Compound & Symmetry & System & Method & Remark & Result \\
\hline
Pd$_2$Si & #189 & Pd lattice sites left vacant at random, Pd-site fraction 9%, overall site fraction 5.8/100 & PBEsol & part may come from the host's own distortion; a cell changed shape, which a film might not allow & RMS atomic displacement from lattice sites 0.13 Å; largest principal strain against the perfect crystal at equal volume (in any cell, uncertain by up to 2 points) 4.1 % \\
Al & #225 & randomly located boron interstitial defects (B_i), concentration of 12.0 per 100 host sites & PBEsol & - & RMS atomic displacement from lattice sites 0.17 Å; largest principal strain against the perfect crystal at equal volume (in any cell, uncertain by up to 2 points) 1.2 %; mean coordination number (CN) of an interstitial with Al atoms 6 \\
TaC & #225 & randomly distributed Ti_Ta substitutional defects, Ta-site fraction 24%, overall site fraction 12.0/100 & PBEsol & - & RMS atomic displacement from lattice sites 0.02 Å; largest principal strain against the perfect crystal at equal volume (in any cell, uncertain by up to 2 points) 0.1 % \\
IrAl & #221 & randomly distributed Ir_Al substitutional defects, Al-site fraction 6%, overall site fraction 2.8/100 & PBEsol & a cell changed shape, which a film might not allow & RMS atomic displacement from lattice sites 0.13 Å; largest principal strain against the perfect crystal at equal volume (in any cell, uncertain by up to 2 points) 3.8 % \\